{"compound": "clean Si(001)-2×1", "system": "band of the Si-Ge stretch of GeH2 bonded to C and Si (mixed with the motion of the slab's own bonds; rock of GeH2 bonded to C and Si; one mode per cell) at the reacting site after the step GeH3CH3(g) → GeH2CH3* + H* (at the two atoms of one dimer (bare Si and bare Si)), 2.4 nm² cell", "method": "rev-vdW-DF2", "remark": "not checked against measurements; the product may have lower forms; less sure, as it couples to atoms that were held", "integrated IR absorption intensity per cell, polarised along the surface normal [km/mol]": 0.1}
{"compound": "amorphous SiO₂ surface model (OH coverage = 4.1 nm⁻²)", "system": "band of the antisymmetric C-H stretch of CH3 bonded to C (2 modes per cell) at the reacting site after the step O-H* + SiMe3(OEt) → O-SiMe2(OEt)* + CH4, 1.5 nm² cell", "method": "DFT-PBEsol", "remark": "not checked against measurements; one small patch, and a learned potential made the glass; the product may have lower forms", "integrated IR absorption intensity per cell, polarised along the surface normal [km/mol]": 8.7}
{"compound": "amorphous HfO₂ surface model (OH coverage = 6.7 nm⁻²)", "system": "band of the bend of OH bonded to two Hf (the 2nd highest in wavenumber of 5 such; one mode per cell) at the reacting site before the step O-H* + MoO2Cl2 → O-MoO2Cl* + HCl, 1.2 nm² cell", "method": "r²SCAN+rVV10", "remark": "not checked against measurements; one small patch, and a learned potential made the glass", "integrated IR absorption intensity per cell, polarised along the surface normal [km/mol]": 21}
{"compound": "uncovered (0001) face of ruthenium", "system": "band of the C-H stretch of CH3 bonded to C (the lower in wavenumber of 2 such; one mode per cell) at the reacting site after the step AlMe2(OiPr) → AlMe(OiPr)* + Me*, 1.0 nm² cell", "method": "rev-vdW-DF2", "remark": "not checked against measurements; the product may have lower forms", "integrated IR absorption intensity per cell, polarised along the surface normal [km/mol]": 14}
{"compound": "uncovered (110) face of molybdenum", "system": "band of the up-and-down vibration of H bonded to three Mo (mixed with the in-plane vibration of H bonded to three Mo; one mode per cell) at the reacting site after the step C5H5* → C5H4* + H* (earlier: Cp is adsorbed alone), 1.1 nm² cell", "method": "r²SCAN+rVV10", "remark": "not checked against measurements; the product may have lower forms", "integrated IR absorption intensity per cell, polarised along the surface normal [km/mol]": 0.0}
{"compound": "La₂O₃(0001) (hexagonal, hydroxylated, 10.0 OH/nm²)", "system": "band of the bend of OH bonded to three La (the 3rd highest in wavenumber of 4 such; 3 modes per cell) at the reacting site after the step O-H* + O-HfCl3* → (O)2HfCl2* + HCl (earlier: HfCl4 binds at O-H and loses Cl as HCl), 1.2 nm² cell", "method": "DFT-PBEsol", "remark": "not checked against measurements; one of several forms of this termination; the product may have lower forms; less sure, as it couples to atoms that were held", "integrated IR absorption intensity per cell, polarised along the surface normal [km/mol]": 0.6}
{"compound": "β-Si₃N₄(0001) with surface densities of 6.0 nm⁻² for NH₂ and 6.0 nm⁻² for NH", "system": "band of the symmetric C-H stretch of CH3 bonded to C (one mode per cell) at the reacting site after the step N-H* + Si(nPr)(OMe)3 → N-Si(nPr)(OMe)2* + MeOH, 1.5 nm² cell", "method": "DFT-PBEsol", "remark": "not checked against measurements; the product may have lower forms; rough, from few k-points", "I_IR per cell (in-plane, x + y) [km/mol]": 34}
{"compound": "Ge(100)-(2×1):H,OH (one of each per dimer, OH at the same end of every dimer in a row)", "system": "band of the symmetric C-H stretch of CH3 bonded to Si (3 modes per cell) at the reacting site after the step O-H* + SiMe3(NMe2) → O-SiMe3* + HNMe2, 1.3 nm² cell", "method": "rev-vdW-DF2", "remark": "not checked against measurements; the product may have lower forms", "integrated IR absorption intensity per cell, polarised along the surface normal [km/mol]": 2.0}
{"compound": "hydroxylated α-Al₂O₃(0001) with a bridging OH density of 15.3 nm⁻²", "system": "band of the O-H stretch of hydrogen-bonded OH bonded to two Al (the 2nd highest in wavenumber of 4 such; one mode per cell) at the reacting site after the step O-H* + (O)2HfCl2* → (O)3HfCl* + HCl (earlier: HfCl4 binds at O-H and loses Cl as HCl, then the grafted group loses Cl as HCl to another O-H), 1.4 nm² cell", "method": "DFT-PBEsol", "remark": "not checked against measurements; the product may have lower forms; rough, from few k-points", "I_IR per cell (in-plane, x + y) [km/mol]": 660}
{"compound": "Si0.5Ge0.5(100), with OH on each dimer's Si and H on its Ge, on alternate sides of the row", "system": "band of the Si-O stretch of O bonded to Hf and Si (mixed with the symmetric N-C stretch of CH3 bonded to N; Hf-O stretch of O bonded to Hf and Si; one mode per cell) at the reacting site after the step O-H* + Hf(NMe2)4 → O-Hf(NMe2)3* + HNMe2, 1.2 nm² cell", "method": "rev-vdW-DF2", "remark": "not checked against measurements; one random arrangement of the alloy; the product may have lower forms", "integrated IR absorption intensity per cell, polarised along the surface normal [km/mol]": 100}